Simulation summary

When InGaBAs₃ (11-20) (P3m1) (5.9 Å slab) is calculated with LDA (remark: doubtful: it includes the strain energy of another functional's geometry), the specific surface energy is 0.6 J/m².

When alpha-NaAlO₂ (11-20) (R-3m) (8.6 Å slab) is calculated with CHGNet 0.3.0 (machine-learned potential), the specific surface energy is 0.9 J/m².

We ran PBEsol on TaPtSi₂ (100) (Pmn2₁) (7.0 Å slab) and found that its specific surface energy is 1.9 J/m².

When corundum-type In₂O₃ (0001) (4.9 Å slab) is calculated with MACE-MPA-0 (machine-learned potential), the specific surface energy is 1.1 J/m².